Calculated properties

- bare copper(111), diethyl sulfide adsorbed, cell footprint 0.88 nm²: r2SCAN+rVV10 energy change on adsorption of the intact molecule (negative if bound) -1.26 eV
- quartz (SiO2) (No. 154), P substituting for O, charge 0, spin 1/2, about C1 symmetry, nucleus: P with 2 Si at 2.16 to 2.17 Å, part of the defect and with the most spin: DD-PBE0 on HSE06 geometries (remark: the isotropic part lacks core polarization) isotropic ³¹P hyperfine coupling constant 160 MHz, anisotropic part of the ³¹P hyperfine tensor, (A∥ − a_iso)/2 284 MHz